First-principles data

With r2SCAN+rVV10, we obtain for one adsorbed Zn atom on an Al(110) substrate a shortest adatom–Al bond length at the global-minimum site of 2.61 Å, a perpendicular height over the clean surface's highest atom, in the most favorable site of 1.24 Å, a net atomic charge from Bader analysis at the most stable site of -0.81 e and an adatom local spin magnetic moment, magnitude, by Hirshfeld analysis at the energetically most favourable site of 0.00 Bohr magnetons.